Computed values

At the DFT (LDA) level, Al3Cu2La [P6/mmm, No. 191] shows an enthalpy of formation of -0.46 eV/atom.
At the hybrid DFT (HSE06) level, Ru2SrGeAs [I4mm, No. 107] shows an enthalpy of formation of -0.72 eV/atom.
At the SevenNet-l3i5 (machine-learned potential) level, Ti2InN [R3m] shows an enthalpy of formation of -1.10 eV/atom.
At the DFT (r2SCAN) level, KB2SbO6 [R-3, No. 148] shows an enthalpy of formation of -2.22 eV/atom.
According to DFT (PBEsol), V4ZnInN2 [P-6m2] has an enthalpy of formation of -0.74 eV/atom.
According to WC, NaRb5O2Te [P4/mmm, No. 123] (remark: doubtful: it includes the strain energy of another functional's geometry) has an enthalpy of formation of -1.00 eV/atom.
At the DFT (PBEsol) level, AlPt6Sc [P4/mmm, No. 123] shows an enthalpy of formation of -0.89 eV/atom.
According to SCAN+rVV10, LaCoIn5 [P4/mmm] has an enthalpy of formation of -0.38 eV/atom.
At the DFT (LDA) level, SnAg2MgS4 [I-42m, No. 121] shows an enthalpy of formation of -0.61 eV/atom.
At the DFT (r2SCAN) level, ordered Sn0.8Ge0.2Se0.2Te0.8 [R3m, No. 160] shows an enthalpy of formation of -0.23 eV/atom.
According to DFT (r2SCAN), IrPt5Ni3 [P31m] has an enthalpy of formation of -0.07 eV/atom.
At the DFT (PBEsol) level, ordered Hg0.375Cd0.625S0.625Se0.375 [P3m1, No. 156] shows an enthalpy of formation of -0.46 eV/atom.
At the hybrid DFT (HSE06) level, AlInO3 [P2_1/m, No. 11] shows an enthalpy of formation of -2.36 eV/atom.
According to vdW-DF, Tl2RuIr3Sc6 [I4mm, No. 107] (remark: doubtful: it includes the strain energy of another functional's geometry) has an enthalpy of formation of -0.75 eV/atom.
According to hybrid DFT (HSE06), MoGaAs [P4/nmm] (remark: doubtful: it includes the strain energy of another functional's geometry) has an enthalpy of formation of -0.31 eV/atom.
According to SevenNet-0 (machine-learned potential), Ga3Zn [I4/mmm, No. 139] has an enthalpy of formation of 0.05 eV/atom.